Co₂FeSi₃ (P2₁2₁2₁) | r2SCAN | heat of formation: -0.41 eV per atom
CdGaPS (R3m) | r2SCAN+rVV10 | shear modulus μ: 34 GPa | modulus of elasticity: 88 GPa
CaCu5-type LaNi5 (P6/mmm), (21-30) surface | r2SCAN | work function Φ: 3.49 eV; vs measured: LaNi5 (phase not stated): work function 3.47 eV (1200 to 1450 K, thermionic, at maximum emission current, thermionic emission)
In₄Sb₃Se(114) surface (I-42m) | r2SCAN+rVV10 | surface energy γ: 0.49 J m⁻²
W₂TaAl₂LiN₆ (Cmc2₁) | r2SCAN | clamped-ion permittivity ε∞ computed with the r2SCAN functional: 10.61
RhPr₃Te₄(021) surface (Cc) | r2SCAN+rVV10 (remark: may be polar) | surface energy γ: 0.90 J m⁻²
LaSbO₃ (Pnma), point defect N_O | r2SCAN, against HSE06's band edges | donor ionisation energy (EC − ED): 2.28 eV | EA − EV: 1.09 eV | energy separation between the deepest defect level and the nearest band edge: 1.09 eV
Ta2W2Co2PbSn (Pmma) | r2SCAN | total magnetic moment per atom: 0.00 μB per atom
AlAu₃La₂ (Pmm2) | r2SCAN | heat of formation: -0.87 eV per atom
Zn₈Mg₃₁GeO₄₀ (P4/m) | r2SCAN | total (electronic + ionic) dielectric constant: 18.7
ZnBa₂PoO₆ (Fm-3m) | HSE06 | computed direct band gap: 0.73 eV
W₃SnNa₁₀S₁₆ (I-4) | r2SCAN | mass density: 3.13 g/cm^3 | formation energy ΔEcp relative to the most competing phases: 27 meV per atom | cohesive energy (E_coh): 3.85 eV per atom
RuRhNaO₄ (Pnma) | r2SCAN | bulk modulus: 172 GPa
Sn₂Ca₃Se₅(114) surface (I4/mmm) | r2SCAN+rVV10 | surface energy γ: 0.56 J m⁻²
TlMgF3 (Pm-3m) | HSE06 | computed band gap: 5.24 eV
Al₇Ti₃(001) surface (C2/m) | PBEsol | surface energy γ: 1.32 J m⁻²
PuOTe (P4/nmm) | r2SCAN | heat of formation: -2.42 eV per atom
NiPrGe₂ (Cmcm) | r2SCAN | bulk modulus: 104 GPa
Rh₇Ta₄Hf₂Sb₇(110) surface (P1) | r2SCAN (remark: may be polar) | surface energy γ: 1.81 J m⁻²
GaYS₂ (R-3m) | r2SCAN+rVV10 | shear modulus μ: 30 GPa | modulus of elasticity: 75 GPa
Cu2O (Cmme), (010) surface | r2SCAN+U+rVV10 (remark: may be polar) | surface energy γ: 1.61 J m⁻²
chalcopyrite copper gallium diselenide (I-42d) | DD-r2SCANH with spin-orbit coupling | Eg^dir − Eg (DD-r2SCANH): 0.00 eV
GaCsTe₂ (I4/mcm) | HSE06 | computed band gap: 1.79 eV
SnCrNaO₄ (Pmc2₁) | r2SCAN | shear modulus μ: 86 GPa | modulus of elasticity: 216 GPa